Computed values

crystal & space group & theory & remark & net spin moment [Bohr magnetons per atom] \\
\hline
Na₄GeO₅ & #2 & r2SCAN & - & 0.00 \\
WTaNaO₆ & #139 & r2SCAN & - & 0.00 \\
CdCl2-type NiCl₂ & #166 & r2SCAN+rVV10 & - & 0.00 \\
CuMn₂Ge & #123 & r2SCAN & - & 0.00 \\
TlLaS4 & P4/nbm & r2SCAN & - & 0.00 \\
KW3Se3 & P63/m & r2SCAN+rVV10 & - & 0.00 \\
BiB2O3F3 & P1 & HSE06 & - & 0.00 \\
Bi₄OsBr₂ & #87 & PBE & - & 0.00 \\
Sc₂GeF₈ & #44 & r2SCAN+rVV10 & - & 0.00 \\
Nb₃As₇ & #229 & r2SCAN & - & 0.13 \\
Cs₃BAs₂ & #15 & r2SCAN+rVV10 & - & 0.00 \\
NiCs₃O₃ & #12 & r2SCAN & the magnetic order is undecided & 0.00 \\
Nd₃O₆B & #36 & PBE & 4f moments left out & 0.00 \\
Ca3N2 & Ia-3 & r2SCAN & - & 0.00 \\
AlAuMg & #62 & r2SCAN & - & 0.00 \\
U₂O₂Cl₅ & #65 & r2SCAN+rVV10 & - & 0.00 \\
NiTcSi & #62 & r2SCAN & - & 0.00 \\
VMoP2 & P63/mmc & r2SCAN & - & 0.00 \\
ZrO₂ & #12 & PBE & - & 0.00 \\
PdCl₃ & #15 & r2SCAN+rVV10 & - & 0.25 \\
Tl₂PdBa₅ & #69 & r2SCAN & - & 0.11 \\
LiZr2Tl & P4/mmm & r2SCAN & - & 0.00 \\
SnPt₂Sb & #187 & r2SCAN & - & 0.00 \\
LaOF & #189 & r2SCAN & - & 0.00 \\